Simulation summary

| compound | case | method | remark | result |
|---|---|---|---|---|
| InMe3 adsorbed on bare bixbyite In2O3(111) | coverage 0.56 per nm², intact | r2SCAN+rVV10 | at best metastable, as a reacted form is lower in r2SCAN+rVV10 | minimum C-In distance between adsorbate C and surface In 2.40 Å; minimum In-O distance between adsorbate In and surface O 2.19 Å; largest In-C bond length change upon adsorption 0.294 Å |
| the aqueous cleavage of the B-O bond of [B(OH)F2-OSiH3]⁻ (a cluster model of borosilicate glass) by HF2⁻ | 3 further explicit waters, etchant at 1 mol/L, dissociative path | DLPNO-CCSD(T)/CBS//B3LYP-D4 plus ωB97M-V/SMD solvation | this method missed its lab check; continuum solvation is poor at so high a charge; rough, as its top isn't a saddle | Gibbs energy of activation at 25 °C taken as the largest increase from the reactants or any preceding minimum 88.9 kJ/mol; log10 of the Eyring rate constant per bond (s⁻¹) at 25 °C and 1 M etchant -2.8 |
| amorphous InGaZnO4 of low density (4.75 g/cm³) | In atom (neighbours O at 2.05, 2.07, 2.10, 2.13 and 2.22 Å; nearest metal Zn at 3.10 Å), defect-free, quenched sample 4 | r2SCAN ΔSCF | not checked against measurements; a learned potential made the glass | In 3d core-level binding energy shift relative to the In average in the defect-free film -0.24 eV |
| anatase phase of TiO2 | (101) film at +0.5% biaxial strain, space group C2/m, the ideal anatase cell's axes, single domain at 0 K and fixed strain | PBEsol | the same calculation in r2SCAN+rVV10 missed its lab check | large-signal ε_r (E ⊥ film plane, ±1 MV/cm) 55.6; induced polarization along the film normal at E = 1 MV/cm 4.83 μC/cm2; out-of-plane energy storage density at 1 MV/cm 2.40 J/cm³ |
| a-In–Ga–Zn–O with cation ratio In:Ga:Zn = 2:1:3 | O atom (bonded to 2 In and 2 Zn; 3.11 Å from the defect) at interstitial H (charge -1; as a hydroxyl; nearest metals In at 2.5 Å, Zn at 2.7 Å, In at 2.8 Å, In at 2.8 Å and In at 3.1 Å) | r2SCAN | such values missed their lab check; a learned potential made the glass; it may ionize in a larger cell; metals trap two of the electrons, and in HSE06 such forms are almost never as stable as charge +1; includes a lasting rearrangement of the glass | ¹⁷O QCC (C_Q) -3.40 MHz; EFG tensor asymmetry 0.60 |
| gas-phase reaction Si(NMe2)3(O2CH) → Si(NMe2)3 + O2CH | - | PBE0-D3(BJ) | not checked against measurements | bond dissociation enthalpy at 298 K 495.4 kJ/mol; ΔS_rxn at 298 K and 1 bar 195 J/(mol K) |
| adsorbate-free Mo (110) facet | surface Mo atom (bonded to H and 10 Mo, and to 2 C of the adsorbate; 0.1 Å above the adsorbate-free surface's top heavy atom) beside reacted AlEt3 (split into C4H10Al (on Mo) and C2H5 (on Mo)), coverage 0.89 per nm² | r2SCAN+rVV10 | other products may be lower | Mo–H bond length 2.02 Å; shortest Mo–Mo bond 2.72 Å; d_max(Mo–Mo) 3.18 Å; closest Mo–C contact distance to the adsorbate 2.31 Å; maximum bond length r_max(Mo–C_ads) 2.50 Å |
| amorphous HfO2 film surface with an areal OH density of 6.7/nm² | reaction O-[C3H9Si]* + HfCp2Me2 → O-Hf(C5H5)2Me* + [C3H9Si]Me (HfCp2Me2 = bis(cyclopentadienyl)dimethylhafnium) at a full inhibitor layer of (dimethylamino)trimethylsilane (bound by SiMe3(NMe2) + H* → SiC3H9* + C2H7N; 2.5 per nm²), less one molecule per cell,, 1.19 nm² cell | r2SCAN+rVV10 | an unconfirmed saddle; one patch of a glass that a learned potential made | net Bader charge of the reacting O atom at the TS -1.53 e; net Bader charge of the reacting Si atom at the TS 2.94 e; net Bader charge of the reacting Hf atom at the TS 2.24 e; net Bader charge of the reacting C atom at the TS -0.54 e |
| Se at the Σ5 (310)[001] symmetric tilt grain boundary in fcc Cu | substituting on the most open Cu site, one solute atom per 0.81 nm² | r2SCAN | this method missed its lab check | segregation energy ΔE_seg from a bulk Cu substitutional site (negative if bound) -0.66 eV |
| one N2 molecule on free-standing monolayer h-BN with a triangular nine-atom hole (six B and three N) whose 9 rim atoms each carry one H | - | transition-state theory on r2SCAN+rVV10 | not checked against measurements; a lower path may be missing; rough, by a factor of ten or more; no tunnelling | log10 of the permeation rate per pore in s⁻¹ from the gas at 1 bar and 25 °C 5.3; log10 of the frequency factor in s⁻¹ for passage through a single pore from the gas at 1 bar, 25 °C 6.1; log10 of the permeation rate per pore in s⁻¹ from the gas at 1 bar and 400 °C 6.3; log10 of the frequency factor in s⁻¹ for passage through a single pore from the gas at 1 bar, 400 °C 6.6 |
| the gas-phase reaction InH2(SMe) → InH + MeSH | - | transition-state theory on r2SCAN-D4//PBE0-D3(BJ) | not checked against measurements | log10(k∞/s⁻¹) at 200 °C -5.2; log10(k∞/s⁻¹) at 300 °C -2.0; log10(k∞/s⁻¹) at 400 °C 0.3 |
| reactant complex of the gas-phase ligand exchange MoH2Cp2 + Al(CH3)3 → MoH(CH3)Cp2 + AlH(CH3)2 | singlet | ωB97X-D3(BJ) | - | Al–H distance (bond formed in the reaction) 1.96 Å; Mayer bond order (MBO) of the Al–H bond created during the reaction 0.17 |